{"compound": "Ga2SiGeO6", "space_group": "P31m, trigonal", "system": "at 9 GPa", "method": "mBEEF", "hole conductivity effective mass (directional harmonic mean) [m_0]": 0.974}
{"compound": "Ag5S2Cl", "space_group": "C2/m, monoclinic", "method": "PBEsol", "hole conductivity effective mass (directional harmonic mean) [m_0]": 0.668}
{"compound": "MgCd2Hg2S5", "space_group": "R3m, rhombohedral", "system": "at 6 GPa", "method": "PBEsol", "hole conductivity effective mass (directional harmonic mean) [m_0]": 0.220}
{"compound": "SrP2PtO6", "space_group": "R-3m, rhombohedral", "method": "PBEsol", "remark": "doubtful", "hole conductivity effective mass (directional harmonic mean) [m_0]": 2.119}
{"compound": "C10H10Fe", "space_group": "P21/c, monoclinic", "system": "at 2 GPa", "method": "rVV10", "remark": "doubtful", "hole conductivity effective mass (directional harmonic mean) [m_0]": 8.676}
{"compound": "Li3MoO3H3", "space_group": "R3, rhombohedral", "method": "PBEsol", "remark": "doubtful", "hole conductivity effective mass (directional harmonic mean) [m_0]": 3.058}
{"compound": "Cu2ZnBr2I2", "space_group": "P1, triclinic", "method": "r2SCAN", "hole conductivity effective mass (directional harmonic mean) [m_0]": 0.882, "GH [GPa]": 11.88, "polycrystalline Young's modulus (Hill) [GPa]": 30.77, "Hill-averaged Poisson ratio": 0.295, "polycrystalline longitudinal sound velocity [km/s]": 2.837}
{"compound": "Ag2InSbSe4", "space_group": "Aem2, orthorhombic", "method": "PBEsol", "remark": "doubtful", "hole conductivity effective mass (directional harmonic mean) [m_0]": 0.840}
{"compound": "Zn7S2Te5", "space_group": "R3m, rhombohedral", "method": "r2SCAN", "hole conductivity effective mass (directional harmonic mean) [m_0]": 0.294}
{"compound": "Ge4SeTe3", "space_group": "Pm, monoclinic", "system": "+0.8% uniaxial strain along [100]", "method": "rev-vdW-DF2", "remark": "doubtful: the gap is so narrow that the bands may be inverted", "hole conductivity effective mass (directional harmonic mean) [m_0]": 0.105}
{"compound": "HgMg7S6Se2", "space_group": "P3m1, trigonal", "method": "PBEsol", "hole conductivity effective mass (directional harmonic mean) [m_0]": 0.476}
{"compound": "CaV2Se4", "space_group": "C2/m, monoclinic", "method": "PBEsol", "remark": "doubtful: the gap is so narrow that the bands may be inverted", "hole conductivity effective mass (directional harmonic mean) [m_0]": 1.790}
{"compound": "OF2", "space_group": "Pnma", "system": "at 6 GPa", "method": "LDA", "hole conductivity effective mass (directional harmonic mean) [m_0]": 3.235}
{"compound": "NaBaP", "space_group": "F-43m", "method": "LDA", "remark": "doubtful", "hole conductivity effective mass (directional harmonic mean) [m_0]": 1.174}
{"compound": "Cu2MgGeS2Se2", "space_group": "C2", "method": "r2SCAN", "hole conductivity effective mass (directional harmonic mean) [m_0]": 0.409}
{"compound": "MgCdGe2O4", "space_group": "Pmm2, orthorhombic", "method": "r2SCAN+D3(BJ)", "hole conductivity effective mass (directional harmonic mean) [m_0]": 1.008, "median ħω of optical transitions [eV]": 3.603}
{"compound": "C3H3IN2O3", "space_group": "P21/m, monoclinic", "method": "rVV10", "remark": "doubtful", "hole conductivity effective mass (directional harmonic mean) [m_0]": 2.031}
{"compound": "SnGeO4", "space_group": "Cmmm, orthorhombic", "system": "+2.4% biaxial strain in the (100) plane, other dimensions held", "method": "TPSS", "hole conductivity effective mass (directional harmonic mean) [m_0]": 1.473, "ΔE vs. the undeformed cell [meV atom⁻¹]": 14.45, "avg. in-plane stress (+ = tension) [GPa]": 11.44}
{"compound": "CdSr2O3", "space_group": "C2/c, monoclinic", "method": "r2SCAN", "remark": "doubtful", "hole conductivity effective mass (directional harmonic mean) [m_0]": 1.664}
{"compound": "Cd3Mg2Te5", "space_group": "R3m", "method": "LDA", "hole conductivity effective mass (directional harmonic mean) [m_0]": 0.220}
{"compound": "Au4CoSn2S7", "space_group": "C2", "method": "HSE06", "remark": "not the ground state; doubtful", "hole conductivity effective mass (directional harmonic mean) [m_0]": 2.139}
{"compound": "cotunnite HfO2", "space_group": "Pnma, orthorhombic", "system": "+3% biaxial strain in the (001) plane, other dimensions held", "method": "mTASK", "hole conductivity effective mass (directional harmonic mean) [m_0]": 0.958}
{"compound": "HfZrPdS6", "space_group": "P1, triclinic", "system": "+2% biaxial strain in the (010) plane, other dimensions held", "method": "r2SCAN+D3(BJ)", "hole conductivity effective mass (directional harmonic mean) [m_0]": 0.710, "ΔE vs. the undeformed cell [meV atom⁻¹]": 9.684, "avg. in-plane stress (+ = tension) [GPa]": 3.724}
{"compound": "RbLiWO4", "space_group": "P63, hexagonal", "method": "PBEsol", "remark": "doubtful", "hole conductivity effective mass (directional harmonic mean) [m_0]": 4.867}